Simulation summary

hydroxylated (101) face of α-cristobalite SiO2 with 4.9 OH nm⁻² present as single silanols, band of the O-H stretch of weakly hydrogen-bonded OH bonded to Si (the higher in wavenumber of 2 such; 3 modes per cell) at the reacting site before the step O-H* + HfI4 → O-HfI3* + HI, cell area 1.6 nm² by PBEsol (remark: not checked against measurements) → infrared intensity (per cell, field normal to the surface) 4.5 km/mol